Calculated properties

Ba2SrSn2Sb4 (space group C2/m) / r2SCAN+rVV10 / colour CIELAB (L*) 71 / colour CIELAB (a*) 2 / colour CIELAB (b*) -4 / colour CIELAB (C*) 5
Rh3Te2 (space group P21/m) / r2SCAN / colour CIELAB (L*) 80 / colour CIELAB (a*) 1 / colour CIELAB (b*) 3 / colour CIELAB (C*) 3
Sr2Pd4CuSb3 (space group P-4m2) / r2SCAN / colour CIELAB (L*) 75 / colour CIELAB (a*) 2 / colour CIELAB (b*) 6 / colour CIELAB (C*) 6
MoZn5Al8 (space group I-4m2) / r2SCAN / colour CIELAB (L*) 85 / colour CIELAB (a*) -2 / colour CIELAB (b*) -1 / colour CIELAB (C*) 2
Sc3IrAu2 (space group P4/mmm) / r2SCAN / colour CIELAB (L*) 68 / colour CIELAB (a*) 11 / colour CIELAB (b*) 13 / colour CIELAB (C*) 17
NaTl (space group P63/mmc) / r2SCAN / colour CIELAB (L*) 86 / colour CIELAB (a*) -1 / colour CIELAB (b*) 6 / colour CIELAB (C*) 6
CuAuBe4 (space group F-43m) / r2SCAN / colour CIELAB (L*) 72 / colour CIELAB (a*) 3 / colour CIELAB (b*) 9 / colour CIELAB (C*) 10
NbCuGe2 (space group P4/nmm) / r2SCAN / colour CIELAB (L*) 79 / colour CIELAB (a*) 0.00 / colour CIELAB (b*) 1 / colour CIELAB (C*) 1
Ba2CuZn3Ga4 (space group P-4m2) / r2SCAN / colour CIELAB (L*) 78 / colour CIELAB (a*) 4 / colour CIELAB (b*) 2 / colour CIELAB (C*) 4
VNiRh2 (space group P4/mmm) / r2SCAN / colour CIELAB (L*) 88 / colour CIELAB (a*) 0.00 / colour CIELAB (b*) 1 / colour CIELAB (C*) 1
La2SbO (space group P4/nmm) / r2SCAN+rVV10 / colour CIELAB (L*) 62 / colour CIELAB (a*) -5 / colour CIELAB (b*) -6 / colour CIELAB (C*) 8
Y6PN2S3 (space group C2/m) / r2SCAN / colour CIELAB (L*) 46 / colour CIELAB (a*) 32 / colour CIELAB (b*) 1 / colour CIELAB (C*) 32